First-principles data

Formula; Space group; Theory; Result
LaPdAuSn; P-3m1; r2SCAN; Fermi-level density of states g(EF) in the presence of SOC 0.65 per eV per atom
SrAlSn; P-6m2; r2SCAN; average volume per atom 29.2 Å^3/atom
triclinic C15H15N3OS; P-1, no. 2; r2SCAN+SOC; "spin-splitting energy ΔE (VB) 0.00 meV; k-linear spin-splitting coefficient of the valence band 0.00 eV Å; energy separation of the spin-split conduction bands 0.00 meV; coefficient α of the linear-in-k spin splitting in the conduction band 0.00 eV Å"
orthorhombic Mo12NiSi3; Pmmm, no. 47; r2SCAN; "bare plasma frequency ωpl 3.63 eV; square root of the mean-square Fermi velocity 4.03 ×10⁵ m/s; ρ·λ 16.2 ×10⁻¹⁶ Ω m²; lowest plasma frequency ωp 2.60 eV; maximum plasma energy ħω_p 4.10 eV; ρ0λ along the best axis 12.9 ×10⁻¹⁶ Ω m²"